Calculated properties

We ran DFT-PBEsol on ScRuSb in I4/mmm and found that its calculated band gap is 0.00 eV.